DFT results

When Ge4Sb2Te5Se (Pm, no. 6) is calculated with r²SCAN (remark: doubtful: it includes the strain energy of another functional's geometry), the mixing energy relative to Ge2SbSe3 and Ge2SbTe3 in the P21/m structure is 0.605 meV/atom.